Calculations on cubic magnesium germanide(111) (t_film = 14.7 Å) with PW91 yield an ionization potential (IP) of 3.28 eV.